Compound; Case; Theory; Remark; Activation energy from the adsorbed state [eV]; TS energy relative to isolated reactants [eV]; Reverse energy barrier from the product state before desorption [eV]; Overall barrier Eb (biggest climb from any state to a downstream state, up to and including desorption) [eV]
α-cristobalite SiO2(101) with 4.9 single silanols per nm²; "reaction Ga-O-H* + Zr(NMe2)4 → Ga-O-Zr(NMe2)3* + HNMe2 (next cycle's ligand exchange; following O-H* + GaMe3 → O-GaMe2* + CH4 and then O-GaMe2* + H2O → O-GaMe(OH)* + CH4 and then O-GaMe(OH)* + H2O → O-Ga(OH)2* + CH4; the grafted Ga is bonded to one O and one OH of the surface), 1.63 nm² cell"; r²SCAN+rVV10; "this method missed its lab check on barriers; a lower path may exist; other bonds change too; the starting surface has a lower form"; 0.64; -1.81; 1.36; 1.81